Calculated properties

## monoclinic HfO2 (P21/c), Y on Hf's site next to interstitial H, charge -1, spin 1/2, about C1 symmetry, nucleus: Hf with 7 O at 2.05 to 2.24 Å, 3.54 Å from the atom with the most spin
HSE results
remark: hardly checked against measurements for such a metal; this charge is never the stable one; the orbital term is left out, and may be large; the isotropic part lacks core polarization
smallest-magnitude principal value of the ¹⁷⁷Hf hyperfine tensor: 12.7 MHz
¹⁷⁷Hf principal hyperfine coupling constant (middle by magnitude): 13.8 MHz
¹⁷⁷Hf A-tensor eigenvalue of largest magnitude: 13.9 MHz

## ordered Hf0.5Zr0.5O2 (Pc), defect pair of fluorine replacing oxygen and lanthanum replacing zirconium, polar orthorhombic phase, Hf and Zr in alternate (001) planes, charge -1, spin 1/2, on the O site with 1 Hf and 2 Zr at a mean 2.11 Å, about C1 symmetry, nucleus: Hf with 7 O at 2.04 to 2.25 Å, 3.48 Å from the atom with the most spin
HSE results
remark: hardly checked against measurements for such a metal; this charge is never the stable one; the isotropic part lacks core polarization
smallest-magnitude principal value of the ¹⁷⁷Hf hyperfine tensor: 10.1 MHz
¹⁷⁷Hf principal hyperfine coupling constant (middle by magnitude): 11.0 MHz
¹⁷⁷Hf A-tensor eigenvalue of largest magnitude: 11.3 MHz